Calculated properties

[optB88-vdW] trigonal ordered In0.5Ga0.5As (P3m1), (11-20) surface plane, 4.2 Å film: ionization energy = 5.45 eV